First-principles data

r2SCAN predicts that a (001) slab of SrLaZn10 (Pmmm) (outermost layer SrZn, subsurface Zn) has an electron work function of 2.6 eV.

r2SCAN+rVV10 gives a disordered solid solution of Pb0.257Ba0.743Te (Fm-3m) a formation energy of -1.7 eV per atom.

r2SCAN with HSE06 band edges gives C_O in zircon-type terbium phosphate (at the allowed chemical potentials that minimize its formation energy) (remark: further charges may be stable) a formation energy with the Fermi level at midgap of 4.33 eV.

r2SCAN gives CaAlO(BO3) (Ccc2) a formation energy of -3.1 eV per atom.

r2SCAN+rVV10 gives a (0001) slab of La2Fe2I (P63/mmc) (outermost layer a half-occupied layer of I, subsurface La) an electron work function of 3.8 eV.

r2SCAN+rVV10 gives the (11-1) surface of Ag2Al2Te3S (C2) (ending in S over AgAlTe, from the bulk band edges) a VBM depth below vacuum of 5.7 eV.

r2SCAN gives V_Ir^{0} in BaIr2In9 (P6/mmm) (Ir-rich growth conditions) an unrelaxed defect formation energy of 1.95 eV and a net magnetic moment change Δμ of 0.0 Bohr magnetons.

r2SCAN gives a (110) slab of rock-salt barium oxide (outermost layer a half-occupied layer of BaO, subsurface BaO) a surface energy of 0.6 J/m2.

PBE0 predicts that the (Hf_In + Mg_In) complex in cubic indium oxide has a (0/+) thermodynamic transition level above the valence band edge of 0.79 eV.

HSE06 predicts that a (010) slab of ordered Sn0.5Ge0.5O2 (Cmmm) (outermost layer O, subsurface SnGeO2, from the bulk band edges) has a VBM depth below vacuum of 9.0 eV.

r2SCAN predicts that V_Co^{0} in CoTi4S8 (C2/m) (Co-rich growth conditions) has an unrelaxed defect formation energy of 0.79 eV and a net magnetic moment change Δμ of -1.2 Bohr magnetons.

HSE06 gives Zn_In in AgZn2InTe4 (I-42m) a (-/0) thermodynamic transition level above the valence band edge of 0.05 eV and a (-/0) thermodynamic transition level below the conduction band edge of 1.48 eV.